Simulation summary

Crystal & Symmetry & Case & Theory & Result \\
\hline
tetragonal Pd$_{5}$Ni & P4/mmm & - & EAM (force field) & volume 14.2 Å³/atom \\
MnCo5Pd2 & I4/mmm & - & r2SCAN & density of states within about 0.2 eV of the Fermi level 0.529 states/eV per atom; spin polarisation near the Fermi level -49.57 %; largest spin moment on one atom 3.782 μB \\
orthorhombic O & Cmcm & P = 1.5 GPa & r2SCAN+D4 & calculated band gap 1.17 eV \\
HfRuRhGa & F-43m & - & PET-OMat-S (machine-learned potential) & longitudinal speed of sound in a polycrystal 5.105 km/s; transverse speed of sound in a polycrystal 2.784 km/s; elastic Debye temperature 371.3 K \\